When the hexagonal Au3Ag2In(11-20) surface [P-6m2] (8.9-Å-thick slab) is calculated with PBEsol, the calculated energy band gap is 0.0 eV. We ran r2SCAN+rVV10+SOC on rhombohedral ScPt4Al3 [R-3m] (remark: doubtful: it includes the strain energy of another functional's geometry) and found that its formation enthalpy is -1.1 eV atom⁻¹. We ran r2SCAN on the neutral point defect V_Se (site 2 of 2) in monoclinic Ag2NiCr2Se6 [C2/m] (cell size N_atoms = 33) and found that its DOS within ~0.4 eV of EF is 0.273 states/eV per atom, its net spin magnetisation per cell is 0.083 Bohr magnetons and its largest on-site spin moment is 3.055 Bohr magnetons. We ran PBEsol on a neutral Sb vacancy (site 1 of 3) in Au5Sb3 [Pmm2] (32-atom cell) and found that its DOS within ~0.4 eV of EF is 0.404 states/eV per atom.